DFT results

Calculations on Ga₂Se₂Te (I4₁md) (-0.75% isotropic strain within the (001) plane) with r2SCAN (remark: doubtful) yield an electron effective mass of 0.39 m0.
With HSE06+D3, we obtain for CI2Se4 (Pna21) (at 4 GPa) an electron effective mass of 0.34 m0.
With r2SCAN, we obtain for CdHgZn3S5 (R3m) an electron effective mass of 0.16 m0.
With mTASK, we obtain for digallium tetrachloride (Cm) (remark: doubtful) an electron effective mass of 4.15 m0.
Calculations on C6H8O4 (P1) (at 4 GPa) with r²SCAN+D3(BJ) (remark: doubtful: the cell's symmetry or starting geometry may have kept it from a lower structure) yield an electron effective mass of 2.35 m0.
Calculations on In₅GaAlP₇ (R3m) with r2SCAN yield an electron effective mass of 0.13 m0.
With vdW-DF, we obtain for PbZrSi₂O₇ (C2) an electron effective mass of 1.20 m0.
With optB86b-vdW, we obtain for LiTaIrAl (F4̄3m) an electron effective mass of 0.33 m0.